{"formula": "Sr2AgGa", "sg": "Amm2", "xc": "DFT (r2SCAN)", "K0 [GPa]": 30}